At the r2SCAN meta-GGA level, Cu₄NiY (P6̄m2, no. 187) shows a maximum ρλ over the transport axes of 14.9 ×10⁻¹⁶ Ω m².
According to r2SCAN meta-GGA, Al₂CuRh (P4/mmm, no. 123) has a maximum ρλ over the transport axes of 14.2 ×10⁻¹⁶ Ω m².
According to r2SCAN meta-GGA, CaPPd₃ (Aea2, no. 41) has a maximum ρλ over the transport axes of 31.4 ×10⁻¹⁶ Ω m².
At the r2SCAN meta-GGA level, CoTeTi₃ (P2₁/m, no. 11) shows a maximum ρλ over the transport axes of 46.6 ×10⁻¹⁶ Ω m² and a degree of spin polarization of the current of -24 %.